Computed values

Calculations on the Co(acac)3/purge/Si2Cl6/purge/H2/purge thermal ALD cycle for CoSi2 on CoSi2(110) (Co/Si termination) (doses: 10 Pa for 2 s then 100 Pa for 10 s then 100 Pa for 10 s, with 5 s purges, acac: acetylacetonate) with a mean-field microkinetic model on rev-vdW-DF2 (worse than guessing on published processes) (remark: this model missed its lab check; the model has no sink for the precursor's carbon, so any that stays limits growth; some by-products' volatility is assumed; saturation is unsure, as dense layers rebuild the surface; no growth of CoSi2, with solid SiO2 favoured; that may be false, as this functional puts deposition too far uphill) yield a net growth per cycle of cobalt at a deposition temperature of 100 °C of 0.00 atoms/nm², a net growth per cycle of silicon at a deposition temperature of 100 °C of 0.00 atoms/nm², a net growth per cycle of cobalt at a deposition temperature of 200 °C of 0.00 atoms/nm², a net growth per cycle of silicon at a deposition temperature of 200 °C of 0.0052 atoms/nm², a net growth per cycle of cobalt at a deposition temperature of 300 °C of 0.00 atoms/nm² and a net growth per cycle of silicon at a deposition temperature of 300 °C of 0.0096 atoms/nm².
With a mean-field microkinetic model on optB88-vdW//rev-vdW-DF2 (worse than guessing on published processes), we obtain for thermal CpCo(CO)2/H2O2 ALD of Co on Co(0001) (doses: 10 Pa for 2 s then 100 Pa for 10 s, with 5 s purges) (remark: this model missed its lab check; the model has no sink for the precursor's carbon, so any that stays limits growth; self-limited growth, with solid Co3O4 favoured) a net growth per cycle of cobalt at a deposition temperature of 300 °C of 3.8 atoms/nm².